Calculated properties

We ran PBEsol on Ca4NiO6 [R-3c] (remark: without LO-TO splitting) and found that its highest-frequency Γ mode without LO–TO splitting is 563 cm-1.
When CsInCuSe2 [Cmme] is calculated with MACE-MPA-0 (machine-learned potential) (remark: doubtful: it relaxed to a cell whose proportions differ from the given one's by over 8%; without LO-TO splitting), the highest-frequency Γ mode without LO–TO splitting is 160 cm-1.
We ran PBEsol on Fe2PtPdNi2 [P4/mmm] (remark: without LO-TO splitting) and found that its highest-frequency Γ mode without LO–TO splitting is 275 cm-1.
We ran PET-OMat-S (machine-learned potential) on Ag7Zn3 [C2/m] (remark: without LO-TO splitting) and found that its highest-frequency Γ mode without LO–TO splitting is 172 cm-1.